## YRuZn (space group Pnma, #62)
r²SCAN results
resistivity–mean free path product along the worst axis: 35.1 ×10⁻¹⁶ Ω m²

## Ca2ScHfSb4 (space group P2/m, #10)
r²SCAN+rVV10 results
resistivity–mean free path product along the worst axis: 67.9 ×10⁻¹⁶ Ω m²